| formula | case | functional | remark | +4/+3 trap level above the valence band edge of amorphous InGaZnO$_{4}$ [eV] |
|---|---|---|---|---|
| V_O with added S near the a-SiO$_{2}$/a-InGaZnO$_{4}$ interface | z = 0.3 Å into amorphous SiO$_{2}$, with z = 0 at interface 1 | HSE06 | one site in one model; a metastable level; the passivant doesn't stay bonded at the defect; includes a wider rearrangement of the stack; its depth differs with its charge; this method missed its lab check | 2.36 |